When Sr3PbS4 (space group P4/mmm) is calculated with DFT (PBEsol), the bulk modulus K is 55 GPa.
When Al4BP5 (space group R3m) (on the lattice of Al4BAs5) is calculated with PET-OMAD-S (machine-learned potential), the lowest Γ-point phonon frequency excluding acoustic modes (imaginary reported as negative) is 77.19 cm-1.
When ZnLi4N2 (space group R-3m) is calculated with mBJ, the directional harmonic mean hole mass ⟨1/mh*⟩⁻¹ is 1.341 mₑ.
When PtNiMo2Ti8 (space group I4/mmm) is calculated with r2SCAN+rVV10, the DOS near EF (about ±0.4 eV) is 1.241 states/eV per atom.